First-principles data

Calculations on monoclinic In4BrClI2 (Cm) (under 0.5 GPa) with HSE06 yield a theoretical band gap of 1.25 eV.

Calculations on cubic Bi2Cd3 (Pn-3m) with PW91 yield a theoretical band gap of 0.00 eV.